NH4At (P-43m) | DFT (PBEsol) | direction-averaged hole mass mh (harmonic mean) 0.705 m_0 | isotropic shear modulus μ (Hill approximation) 8.96 GPa | Hill Young's modulus EH 22.78 GPa | stiffness matrix element C11 31.94 GPa | stiffness matrix element C12 8.98 GPa
Cu3NiO4 (Fmmm) | r²SCAN+rVV10 | magnetic moment 0.35 μB per atom